Calculated properties

1. reaction Ta(N(CH3)2)3(NH)* → Ta(N(CH3)2)3* + NH* on N-terminated ε-TaN(10-11): optB88-vdW//rev-vdW-DF2 (remark: this method puts whole depositions too far uphill) reaction energy for separately adsorbed reactants and products 0.06 eV
2. IGZO (InGaZnO4) in P2/m, substitutional hafnium on the indium site neighboring an indium vacancy, Ga and Zn ordered in rows, charge -1, spin 1/2, on the In site with 6 O at a mean 2.19 Å and the In site with 6 O at a mean 2.19 Å, about C1 symmetry, nucleus: In with 6 O at 2.09 to 2.27 Å, 2.23 Å from the atom with the most spin: DD-PBE0 on HSE06 geometries (remark: the isotropic part lacks core polarization) isotropic hyperfine coupling constant a_iso for ¹¹⁵In -73.7 MHz, ¹¹⁵In dipolar hyperfine coupling T (A∥ = A_iso + 2T) -2.11 MHz
3. MoOCl3 on Mo(321): detailed balance with unit sticking on RPBE//rev-vdW-DF2 (remark: the same calculation in rev-vdW-DF2 missed its lab check on binding energies; some starts fell apart, so it may be short-lived) log10(k_d/s⁻¹) for desorption at 200 °C -26.4, log10(k_d/s⁻¹) for desorption at 300 °C -18.5, log10(k_d/s⁻¹) for desorption at 400 °C -13.0
4. ferroelectric o-phase (Pca21) Hf0.5Zr0.5O2 (001) layer between two grounded W (110) contacts, 8 cation planes thick, ordered alloy, bcc W strained to fit the film, abrupt single-domain model, polarization counted from cubic fluorite, with Y in place of all the outermost cations and 1/2 O removed for each outermost cation at its top interface, polarized away from the top interface, at the interface that the polarization points toward: r2SCAN+rVV10 (remark: not checked against measurements) height of the first electrode layer above the film's outermost cations 2.59 Å, vertical buckling in the electrode's terminating layer at the interface 0.33 Å, Bader charge per unit area of the electrode half nearer the interface 0.08 e/nm², ⟨q_Bader⟩ of the film's outermost O atoms -1.26 e, max. height of film O above the film's terminating cation layer 0.95 Å
5. a-Al2O3 (7.2 OH/nm²), reaction O-H* + MoO2Cl2 → O-MoO2Cl* + HCl at a full inhibitor layer of iodoethane (bound by EtI + H* → C2H5* + HI; 4.5 per nm²), less one molecule per cell,, 1.11 nm² supercell: HSE06-D3(BJ)//r2SCAN+rVV10 (remark: not checked against measurements; one patch of a glass that a learned potential made; the slab has a lower form) ΔE_TS (vs. separated reactants) -0.43 eV, activation barrier from the adsorbed state 0.79 eV, reaction energy before product desorption, relative to the separated reactants -0.93 eV, ΔE_r for non-interacting reactants going to non-interacting products -0.61 eV
6. 4H-SiC in P63mc, As on Si's site next to interstitial O, 4H polytype, charge 0, spin 1/2, on the quasi-cubic site of Si, about C1 symmetry, nucleus: C with 4 Si at 1.89 Å, 3.51 Å from the atom with the most spin: PBEsol on HSE06 geometries (remark: this charge is never the stable one; probably depends on the cell's size) carbon-13 contact hyperfine coupling 34.2 MHz, anisotropic ¹³C HFC A_aniso (A∥ = A_iso + 2A_aniso) -0.04 MHz, Voronoi atomic spin population ρ 0.007 electrons
7. gas-phase DEA reaction Ta(CF3)Cl4 + e⁻ → Ta(CF3)Cl3 + Cl⁻: r2SCAN-D4//ωB97X-D3(BJ) (remark: not checked against measurements) thermodynamic threshold energy at 0 K 0.32 eV
8. gaseous BrF, name: bromine monofluoride: B2GP-PLYP-D3(BJ)//ωB97X-D3(BJ) (remark: not checked against measurements) vertical ionization energy 11.69 eV, IE_ad 11.60 eV, vertical electron affinity 0.92 eV, EA_ad 2.36 eV, anion vertical electron detachment energy (VEDE) 4.17 eV
9. gas-phase dissociation GeH(NMe2)⁻ → GeH⁻ + NMe2: ωB97M-V//ωB97X-D3(BJ) (remark: not checked against measurements) energy of dissociation at 0 K 2.43 eV
10. wurtzite gallium nitride in P63mc, substitutional magnesium on the gallium site, charge 0, spin 1/2, about C1 symmetry, nucleus: Ga with 4 N at 1.91 to 1.96 Å, 1.91 Å from the atom with the most spin, mean of 2 alike, the lower in isotropic coupling's size of 2 such: PBEsol on HSE06 geometries (remark: may not be the lowest state of this charge; the cell is far too small for this state; not a gapped ground state in this method) ⁶⁹Ga quadrupolar coupling constant C_Q -11.1 MHz, Voronoi atomic spin population ρ 0.000 electrons
11. IrH adsorbed at the (011) face of IrSi with Si termination (axis convention b < a < c): RPBE//rev-vdW-DF2 (remark: the same calculation in rev-vdW-DF2 missed its lab check) ΔE_f vs. Ir(s) and H2(g) 0.60 eV
12. gas-phase reaction Ag(hfac)(C2Me2) → Ag(hfac) + butyne, C2Me2: 2-butyne, butyne: 2-butyne, hfac: hexafluoroacetylacetonato: CCSD(T)//PBE0-D3(BJ) (remark: not checked against measurements) BDE at 298 K 115.4 kJ mol⁻¹
13. single GaSe sheet on a polar monolayer Ga2Se3 substrate of the α-In2Se3 structure type, commensurate 1×1 on 1×1 cell with the polar layer strained, its dipole moment away from GaSe, contact on its octahedrally coordinated side: r2SCAN+rVV10 (remark: not checked against measurements) valence band edge E_v relative to the upper vacuum level (at fractional position 0.21 along the line from Γ to K) -5.937 eV, proportion of the valence-band-edge state localised in layer 1 from the bottom 15 %, proportion of the valence-band-edge state localised in layer 2 from the bottom 85 %, E_CBM at M w.r.t. the vacuum above the top surface -4.813 eV, contribution of layer 1 from the bottom to the conduction band minimum 97 %, contribution of layer 2 from the bottom to the conduction band minimum 3 %
14. H–O bond cleavage in adsorbed OH on Ir(211), leaving H* and O*: rev-vdW-DF2 O-H bond length in the transition state (breaking bond) 1.39 Å, ν‡ (magnitude of the imaginary frequency, fixed slab) 1332 1/cm, q_ads(TS), net Bader charge -0.57 e, zero-point energy correction to the forward activation energy -0.19 eV
15. gas-phase DEA reaction SiFClBrI + e⁻ → SiFBrI + Cl⁻: CCSD(T)//ωB97X-D3(BJ) (remark: not checked against measurements) thermodynamic threshold energy at 0 K 1.09 eV
16. the product complex of the gas-phase protolysis Rh(Me-amd)(CO)2 + HCOOH → Rh(HCOO)(CO)2 + HMe-amd, singlet; HMe-amd: N,N'-dimethylacetamidine, Me-amd: N,N'-dimethylacetamidinate: PW6B95-D3(BJ)//ωB97X-D3(BJ) (remark: not checked against measurements) H_rel (298 K, separated reactants as zero) -91.2 kJ mol⁻¹
17. one bismuth atom on an unsupported 1H-WS2 monolayer with a pair of sulfur vacancies stacked directly above one another in the two faces, activated state for permeation through the membrane: r2SCAN+rVV10 perpendicular distance from the mid-plane of the sheet 0.00 Å, net atomic charge of Bi from Bader analysis -0.13 e, Hirshfeld moment on Bi 0.02 μB, total spin moment of the cell 1 μB, shortest Bi–W interatomic distance 2.55 Å, ΔE_def(sheet) 6.87 eV
18. rutile TiO2 with 1 Si for Ti in 8 formula units, (110) film clamped to the lattice of IrO2, space group Cm, the ideal rutile cell's axes a ≤ b: PBEsol on r2SCAN+rVV10 geometries (remark: not checked against measurements; for one orientation of the dopants) average a-axis dynamical effective charge of titanium 6.01 e, average Born effective charge of Ti along the b axis 6.01 e, avg. Ti Born effective charge (BEC, cc component) 5.99 e, average a-axis dynamical effective charge of silicon 4.82 e, average Born effective charge of Si along the b axis 4.82 e, avg. Si Born effective charge (BEC, cc component) 4.86 e
19. Ni5Ga3Sn2 in Cmcm, r2SCAN structure, axes a < c < b: DFT (r2SCAN) G/A (ballistic) across (001) 0.453 ×10¹⁵ S/m², G/A (ballistic) across (100) 0.698 ×10¹⁵ S/m², G/A (ballistic) across (010) 0.502 ×10¹⁵ S/m², G/A (ballistic) across (110) 0.700 ×10¹⁵ S/m², G/A (ballistic) across (101) 0.689 ×10¹⁵ S/m², G/A (ballistic) across (011) 0.494 ×10¹⁵ S/m²
20. the gas-phase reaction LaCp2(NHMe) → LaCp2 + NHMe: ωB97M-V//PBE0-D3(BJ) (remark: not checked against measurements) BDE at 298 K 369.0 kJ mol⁻¹, free energy change ΔG for the reaction at 298 K, 1 bar 324 kJ mol⁻¹, free energy change ΔG for the reaction at 500 K, 1 bar 291 kJ mol⁻¹, free energy change ΔG for the reaction at 700 K, 1 bar 259 kJ mol⁻¹
21. amorphous Si2N2O, one He atom: transition-state theory on r2SCAN+rVV10 (remark: not checked against measurements; a learned potential made the glass; uncertain by an order of magnitude or more; a real film may be far more permeable) median log10 gas permeability over 5 cells (mol·m⁻¹·s⁻¹·Pa⁻¹, dilute limit, 25 °C) -29.6, median log10 gas permeability over 5 cells (mol·m⁻¹·s⁻¹·Pa⁻¹, dilute limit, 200 °C) -23.6, median log10 gas permeability over 5 cells (mol·m⁻¹·s⁻¹·Pa⁻¹, dilute limit, 400 °C) -20.5, median log10 gas permeability over 5 cells (mol·m⁻¹·s⁻¹·Pa⁻¹, dilute limit, 900 °C) -17.4
22. monoclinic HfO2(010) between W(110) electrodes with 5.6 more O per nm², added O atom (bonded to 5 W at 1.96 to 2.32 Å; 3.5 Å into the electrode from the electrode's outer plane) at interstitial O (3.5 Å into the electrode from the electrode's outer plane) in a stack: PBEsol ΔSCF on r2SCAN geometries (remark: atoms' shifts narrowly missed their lab check; one small model of the interface) O 1s CEBE (zero at E_F, scale calibrated to one measured line) 532.51 eV
23. product complex for the gas-phase abstraction reaction RhCl3 + SiH3 → RhCl2 + SiH3Cl, doublet state: PBE0-D3(BJ)//ωB97X-D3(BJ) (remark: not checked against measurements; a ground state's spin is unsure) H_rel (298 K, separated reactants as zero) -317.9 kJ mol⁻¹
24. conversion of HF and GeH2(SiH3)2 to GeHF(SiH3)2 and H2 in an aqueous medium, undissociated species, c = 1 mol/L, pure H2O as implicit solvent only: r2SCAN-D4/SMD//B3LYP-D4 (remark: checked against only a few measurements; the continuum hydrates HF too weakly) free-energy change ΔG from reactants to products at 25 °C -25.2 kJ mol⁻¹